{"formula": "Dy2Fe5Ge8", "sg": "No. 164", "xc": "DFT-PBE", "E_f [eV atom⁻¹]": -0.25}